DFT results

crystal	case	theory	remark	result
H2S adsorbate on the clean (110) surface of niobium	coverage 0.81 per nm², reacted: split into S (on Nb) and 2 × H (on Nb), 2 S-H bonds opened	RPBE	the same calculation in r2SCAN+rVV10 missed its lab check; other products may be lower	reactive adsorption energy from the gas (negative if exothermic) -4.62 eV
hydroxylated monoclinic ZrO2(-111), with 4.5 bridging OH per nm²	reaction O-[C3H9Si]* + MoCl5 → O-MoCl4* + [C3H9Si]Cl at a full inhibitor layer of (dimethylamino)trimethylsilane (bound by SiMe3(NMe2) + H* → SiC3H9* + C2H7N; 3.0 per nm²), less one molecule per cell,, 1.33 nm² cell, gas at 10 Pa	transition-state theory on rev-vdW-DF2//r²SCAN+rVV10	not checked against measurements; an unconfirmed saddle; other bonds change too; with estimated vibrations	lg(r_net / s⁻¹) per site, competing pathways excluded, T = 250 °C 1.6; lg(r_net / s⁻¹) per site, competing pathways excluded, T = 400 °C 2.1; lg(r_net / s⁻¹) per site, competing pathways excluded, T = 550 °C 1.6
amorphous SiO2 with 4.1 OH per nm²	reaction [C7H17NO2Si]H* + Ru(EtCp)2 → [C7H17NO2Si]Ru(EtCp)* + EtCpH (Ru(EtCp)2 = bis(ethylcyclopentadienyl)ruthenium) at a full inhibitor layer of (3-aminopropyl)triethoxysilane (bound by APTES + H* → SiC7H18NO2* + C2H6O; 1.4 per nm²), less one molecule per cell,, 1.45 nm² cell, gas at 10 Pa	transition-state theory on HSE06-D3(BJ)//r²SCAN+rVV10	not checked against measurements; an unconfirmed saddle; one patch of a glass that a learned potential made; other bonds change too; the product can fall back, so it assumes a further step that takes 1 s; the separated products may be too high; the slab has a lower form; with estimated vibrations	lg(r_net / s⁻¹) per site, competing pathways excluded, T = 150 °C -28.6; lg(r_net / s⁻¹) per site, competing pathways excluded, T = 250 °C -24.4; lg(r_net / s⁻¹) per site, competing pathways excluded, T = 350 °C -20.7
gaseous GeH2(SMe2)	name: (dimethyl sulfide)dihydridogermanium	ωB97X-D3(BJ)	-	Ge Hirshfeld charge -0.06 e; Hirshfeld partial charge of each terminal H ligand at the Ge center -0.12 e; Hirshfeld charge on the dimethyl sulfide ligand 0.29 e